Calculated properties

crystal; case; method; remark; result
amorphous HfO2 with 6.7 OH per nm²; "reaction O-H* + HfCl4 → O-HfCl3* + HCl at a full inhibitor layer of pinacolborane (bound by HBpin + H* → BC6H12O2* + H2; 3.3 per nm²), less one molecule per cell,, 1.19 nm² cell, gas at 10 Pa"; transition-state theory on HSE06-D3(BJ)//r²SCAN+rVV10; "not checked against measurements; one patch of a glass that a learned potential made; the rate leaves out the wait in a deeper state, so may be far too fast; with estimated vibrations"; "Ea for desorption of the gaseous product (Arrhenius, 250 °C) 0.24 eV; lg(k_des/s⁻¹) for gaseous product desorption, T = 250 °C 11.9"
a-MoO3 with 4.1 OH/nm² (Mo native oxide model); "reaction C2H5O* + H2 → EtOH + H* at a full inhibitor layer of ethanol (bound by EtOH + OH* → C2H5O* + H2O; 3.4 per nm²), 1.46 nm² cell, gas at 10 Pa"; transition-state theory on r²SCAN+rVV10; "this method missed its lab check on layers' densities and losses; one patch of a glass that a learned potential made; the loss may only thin the layer"; "log10 of the site-normalized net reaction rate in s⁻¹ at 150 °C, with competing channels neglected -15.3; log10 of the site-normalized net reaction rate in s⁻¹ at 250 °C, with competing channels neglected -11.9; log10 of the site-normalized net reaction rate in s⁻¹ at 350 °C, with competing channels neglected -9.6; log10 of the site-normalized net reaction rate in s⁻¹ at 450 °C, with competing channels neglected -8.0"